r2SCAN predicts that a Sn substitutional on Hf adjacent to F in an interstitial position in m-hafnium(IV) oxide (charge -1, atom: O with 2 Hf at 2.04 to 2.05 Å and 1 Sn at 2.15 Å, 2.2 Å from the defect) has a net Bader charge on O in the ground state of -1.30 e and a change in O Bader charge relative to the perfect crystal of -0.01 e.
ωB97M-V//ωB97X-D3(BJ) gives gaseous TaF5(NCMe) (name: (acetonitrile)pentafluorotantalum) (remark: not checked against measurements; probably too low, as the hole spreads too widely) a vertical IE of 13.50 eV.
PBEsol predicts that O on N's site in a stack of monoclinic HfO2(010) between TiN(001) electrodes (in the electrode's outer plane at interface 1, at a site bonded to 5 Ti, 9.4×10¹³ per cm²) (remark: one site in one model) has a QTAIM atomic charge of O of -1.34 e.
rev-vdW-DF2 gives the reaction HCl* + O* → OH* + Cl* on Si-terminated C54-TiSi2(111) (remark: not checked against measurements) a ΔE<sub>rxn</sub> (species adsorbed separately) of -0.53 eV.
DD-RSH-CAM predicts that a Cr substitutional on Si in α-trisilicon tetranitride (substitutional on Wyckoff letter c (multiplicity 6), nitrogen coordination number 4, mean neighbour distance 1.74 Å) has a shortest Cr–N bond length, q = -2 of 1.98 Å, an off-center displacement of Cr (charge state -2) of 0.10 Å, a shortest Cr–N bond length, q = -4 of 2.05 Å and an off-center displacement of Cr (charge state -4) of 0.48 Å.
ωB97M-V//r²SCAN+rVV10 gives the reaction As2(g) → As2* (adsorption of a growth species) on clean GaP(001)-2×4 with mixed dimers (2.36 nm² cell) (remark: not checked against measurements; a bond of the slab itself opens) an adsorption energy E<sub>ads</sub> (negative if bound) of -3.77 eV.
r²SCAN+rVV10 predicts that the nonpolar orthorhombic Pbcn polymorph of HfO<sub>2</sub> at an Ce cation fraction of 6.25% (on a (111) polar-phase template at +2% epitaxial strain, in its own energetically favored orientation, one Hf<sub>30</sub>Ce<sub>2</sub>O<sub>64</sub> quasirandom configuration) (remark: not checked against measurements) has a shortest edge length of the pseudo-cubic unit cell of 5.032 Å, an intermediate pseudocubic lattice constant of 5.212 Å and a longest pseudocubic lattice constant of 5.530 Å.
r²SCAN+rVV10//rev-vdW-DF2 gives Al(N(CH<sub>3</sub>)<sub>2</sub>)F<sub>2</sub> adsorbed on Al-terminated Al<sub>3</sub>Ti(110) (remark: the same calculation in rev-vdW-DF2 missed its lab check on binding energies) a Gibbs free energy change on adsorption (harmonic) at 200 °C and 10 Pa of -1.33 eV, a Gibbs free energy change on adsorption (harmonic) at 300 °C and 10 Pa of -1.05 eV and a Gibbs free energy change on adsorption (harmonic) at 400 °C and 10 Pa of -0.77 eV.